{"compound": "BaLi2As2", "space_group": "No. 139", "system": "temperature: 600", "method": "self-consistent phonons (a learned potential corrected by r2SCAN, on DFT's structure as the potential relaxed it when warm)", "lowest static phonon frequency in the supercell at 600 K (SCPH, r2SCAN-corrected potential) [cm-1]": 38, "static ω of the softest cell-doubling phonon (T = 600 K, SCPH, r²SCAN-corrected ML potential) [cm-1]": 56, "static ω(Γ) of the lowest optical branch at T = 600 K (SCPH, ML potential corrected to r2SCAN) [cm-1]": 75, "static frequency of the lowest zone-center optical phonon, if polar, at 600 K (SCPH, r2SCAN-corrected potential) [cm-1]": 75, "σ^A (600 K, SCPH, r²SCAN-corrected MLIP, incl. zero-point motion)": 0.34, "vibrational contribution to the free energy at 600 K by SCPH with an interatomic potential corrected to the r2SCAN level [meV per atom]": -144.7}